| Compound | Symmetry | System | Method | Mean outward displacement of first-shell atoms from the defect site [Å] | Maximum atomic displacement in the host lattice [Å] |
|---|---|---|---|---|---|
| Bi₃Sb₅ | R3m | Sb(Bi)⁰, supercell size: 32 atoms | DFT (PBE) | -0.071 | 0.071 |
| Na₂CdSn | P6₃/mmc | Cd(Na)⁰, supercell size: 32 atoms | DFT (PBEsol) | -0.064 | 0.215 |
| Ga2Al3P2As3 | Cm | neutral Al vacancy (site 2 of 3), 30-atom cell | DFT (PBE) | -0.143 | 0.200 |
| lanthanum yttriate | P3m1 | V(La)⁰, 30-atom supercell at +2% (0001) epitaxial strain | DFT (PBEsol) | 0.314 | 0.609 |
| Mg₃HgS₃Se | Pm | V(Hg)⁰, supercell size: 32 atoms | DFT (PBEsol) | -0.407 | 0.856 |
| Al2GaB3N3P3 | P31m | neutral Al-on-B antisite (site 2 of 2), 36-atom cell | PBE+D3(BJ) | -0.060 | 0.935 |
| NbMo2SnS8 | P-6m2 | neutral Mo vacancy, 36-atom cell | PBE+D3(BJ) | 0.187 | 0.469 |
| Ta₂W₂GeSi₇ | Imm2 | V(Si)⁰ (site 3 of 7), supercell size: 24 atoms | DFT (PBE) | -0.011 | 0.159 |
| C14 ZrAl2 | P63/mmc | neutral Al-on-Zr antisite, 36-atom cell | DFT (PBE) | 0.006 | 0.132 |
| Hf₂SSe₂Te | P3m1 | V(Hf)⁰ (next to 3 Se and 3 Te), supercell size: 24 atoms | r2SCAN+D3(BJ) | 0.105 | 0.425 |
| CoAgAl₂ | P4/mmm | V(Ag)⁰, supercell size: 32 atoms | DFT (PBEsol) | -0.043 | 0.061 |
| Ga₆P₅As | Pmm2 | As(P)⁰ (site 3 of 3), supercell size: 24 atoms | DFT (PBE) | 0.064 | 0.071 |
| Ge₂SiN₄ | Cc | V(Si)⁰, supercell size: 28 atoms | DFT (PBEsol) | 0.125 | 0.238 |
| TiNb₂Al₉ | C2/m | Ti(Nb)⁰, supercell size: 24 atoms | DFT-LDA | -0.013 | 0.022 |
| CuPt-ordered InGaAs₂ | - | V(In)⁰, supercell size: 28 atoms | r2SCAN meta-GGA | -0.353 | 0.434 |
| Sc₂Zn₂InGaO₈ | Cm | V(Sc)⁰ (site 1 of 2), supercell size: 28 atoms | DFT (PBEsol) | 0.159 | 0.405 |
| Ga₂Al₄PAs₅ | Cm | As(Al)⁰ (site 4 of 4), supercell size: 36 atoms | DFT (PBEsol) | 0.128 | 0.132 |
| InAl₃N₄ | P3m1 | V(N)⁰ (site 1 of 8), supercell size: 48 atoms | DFT (PBEsol) | -0.012 | 0.309 |
| Li3Ga2 | R-3m | neutral Ga vacancy, 35-atom cell | DFT (PBEsol) | -0.154 | 2.219 |
| Ge₂Si | P3m1 | V(Ge)⁰ (site 7 of 8), supercell size: 48 atoms | DFT (PBEsol) | -0.352 | 0.409 |
| Ga3PAs2 | P3m1 | neutral P vacancy (site 1 of 2), 36-atom cell | DFT-LDA | -0.305 | 0.767 |
| SnGeSi | P3m1 | V(Si)⁰ (next to 3 Ge and 1 Sn), supercell size: 24 atoms | r2SCAN meta-GGA | -0.037 | 0.519 |
| antimony(III) selenide | Pnma | V(Se)⁰ (2-fold site), supercell size: 40 atoms | PBE+D3(BJ) | -0.217 | 0.224 |
| Ti₄C₃N | Pm3̄m | V(Ti)⁰ (next to 4 C and 2 N), supercell size: 32 atoms | DFT (PBEsol) | 0.066 | 0.094 |
| Pt₄Bi₇Sb | R3 | Pt(Bi)⁰ (site 3 of 3), supercell size: 24 atoms | DFT (PBEsol) | -0.107 | 0.306 |
| GeSi2N4 | Pm | neutral N vacancy (site 2 of 8), 28-atom cell | r2SCAN meta-GGA | -0.091 | 0.406 |
| SrZrN₂ | R3̄m | V(Zr)⁰, supercell size: 28 atoms | DFT-LDA | 0.306 | 0.316 |
| lonsdaleite (carbon) | - | V(C)⁰, supercell size: 72 atoms | r2SCAN meta-GGA | 0.116 | 0.119 |
| PbCdTe₂ | R3̄m | Pb(Te)⁰, supercell size: 28 atoms | DFT (PBE) | 0.050 | 0.214 |
| Ga5As4Sb | Cm | neutral Ga vacancy (site 1 of 5), 30-atom cell | DFT-LDA | -0.260 | 0.321 |
| NbW2MoS8 | P-6m2 | neutral S vacancy (site 3 of 4), 36-atom cell | PBE+D3(BJ) | -0.023 | 0.026 |
| Hf2CN | P4/mmm | neutral N-on-C antisite, 32-atom cell | r2SCAN meta-GGA | 0.025 | 0.032 |